Calculated properties

anatase TiO2 (I41/amd), Cu on Ti's site, charge -1, spin 1, about D2d symmetry, nucleus: Ti with 6 O at 1.87 to 1.98 Å, 3.74 Å from the atom with the most spin, mean of 4 alike
functional: DD-PBE0 on HSE06 geometries
remark: not checked against measurements
⁴⁷Ti QCC: -9.18 MHz